DFT results

Within PBEsol, a neutral Ag-on-Au antisite (Ag_{Au}) (site 1 of 3) in orthorhombic Ag1 Au4 Ga3 Sr2 in C222 (30-atom supercell, referenced to the pure elements) is found to have a formation energy E_f of 0.5 eV.